Pd2SnGe (Pmn21), (100) surface, 5.4 Å film
functional: DFT (PBE)
remark: doubtful
DOS near E$_{F}$ (about ±0.2 eV): 0.465 states/eV per atom

MoN$_{2}$Ti (P$\bar{3}$m1)
functional: DFT-LDA
remark: doubtful
DOS near E$_{F}$ (about ±0.2 eV): 0.263 states/eV per atom

GeHfSi$_{3}$Ti(100) slab (C2), d$_{slab}$ = 8.6 Å
functional: DFT (PBEsol)
remark: doubtful
DOS near E$_{F}$ (about ±0.2 eV): 0.444 states/eV per atom

MnP-type PtSi
functional: DFT (PBE)
DOS near E$_{F}$ (about ±0.2 eV): 0.232 states/eV per atom